Simulation summary

formula & method & remark & formation energy with CH$_{4}$(g) and H$_{2}$(g) as reference states [eV] \\
\hline
cyclo[CCCHCHCHCHCHCH] on the Si termination of IrSi(011) (axis setting b < a < c) & r2SCAN+rVV10//rev-vdW-DF2 & the same calculation in rev-vdW-DF2 missed its lab check & 10.63 \\